First-principles data

Calculations on Ru(Me-amd)2 adsorbed on Ru(0001) (Me-amd: N,N'-dimethylacetamidinate) with rev-vdW-DF2 yield a q_Bader(ads) of -0.75 e, a work function change upon adsorption at one adsorbate per 1.59 nm² of -1.35 eV and a wavenumber of the stiffest harmonic adsorbate mode of 3034 cm^-1.
Calculations on GeCl4 adsorbed on Ir(111), with a quarter layer of O in fcc hollows (2×2) (coverage 0.98 per nm², intact) with r2SCAN+rVV10 (remark: at best metastable, as a reacted form is lower in r2SCAN+rVV10) yield a total Bader charge summed over the adsorbate atoms, net of nuclear charge of 0.08 e and an adsorbate-induced work-function shift, Δφ of 0.34 eV.
Calculations on tBuNH2 adsorbed on TiN(111), with a full layer of NH in the places of the next N (coverage 1.08 × 10¹⁴ cm⁻², molecular state) with r2SCAN+rVV10 (remark: an idealized termination) yield a total Bader charge summed over the adsorbate atoms, net of nuclear charge of -0.01 e and an adsorbate-induced work-function shift, Δφ of 0.17 eV.
With r2SCAN+rVV10, we obtain for GeH4 on Mo(110) precovered with 0.5 ML O in threefold hollow sites, (2×1) cell (coverage 0.89 × 10¹⁴ cm⁻², molecular state) (remark: at best metastable, as a reacted form is lower in r2SCAN+rVV10) a total Bader charge summed over the adsorbate atoms, net of nuclear charge of 0.04 e and an adsorbate-induced work-function shift, Δφ of -0.56 eV.
Calculations on Hf(NEt2)4 adsorbed on dried amorphous SiO2, with strained, exposed Si and 1.4 free OH per nm² (coverage 0.34 × 10¹⁴ cm⁻², molecular state) with r2SCAN+rVV10 (remark: one small patch, and a learned potential made the glass; the surface is metastable, as it has a lower form; at best metastable, as a reacted form is lower in r2SCAN+rVV10) yield a total Bader charge summed over the adsorbate atoms, net of nuclear charge of 0.10 e and a change in vacuum level on adsorption of -0.77 eV.
With rev-vdW-DF2, we obtain for CH3CCHC on the (111) surface of rhodium a q_Bader(ads) of -0.41 e, a work function change upon adsorption at one adsorbate per 1.01 nm² of -0.65 eV and a wavenumber of the stiffest harmonic adsorbate mode of 2999 cm^-1.
With r2SCAN+rVV10, we obtain for tricarbonyl(1,3-cyclohexadiene)ruthenium adsorbed on Si(100)-(2×1), with one OH and one H on each dimer, and every OH on the same side of the row (coverage 0.85 × 10¹⁴ cm⁻², molecular state) a total Bader charge summed over the adsorbate atoms, net of nuclear charge of 0.00 e and a change in vacuum level on adsorption of -0.03 eV.
Calculations on CH3NC(CH3)NCH2O on the (111) surface of copper with rev-vdW-DF2 yield a q_Bader(ads) of -1.00 e, a work function change upon adsorption at one adsorbate per 0.9 nm² of -1.15 eV and a wavenumber of the stiffest harmonic adsorbate mode of 3071 cm^-1.
Calculations on Ta(CH3)2(NH3)Cl2* on the N-terminated ε-TaN(10-11) surface with rev-vdW-DF2 yield a q_Bader(ads) of -0.26 e, a work function change upon adsorption at one adsorbate per 1.12 nm² of -0.91 eV and a wavenumber of the stiffest harmonic adsorbate mode of 3459 cm^-1.
With r2SCAN+rVV10, we obtain for H2S on unpassivated NiSi(010) in Pnma notation (short axis = b) (coverage 0.89 × 10¹⁴ cm⁻², molecular state) (remark: the thin slab distorts; the surface is metastable, as it has a lower form; at best metastable, as a reacted form is lower in r2SCAN+rVV10; a bond of the surface opens) a total Bader charge summed over the adsorbate atoms, net of nuclear charge of 0.02 e and an adsorbate-induced work-function shift, Δφ of -0.68 eV.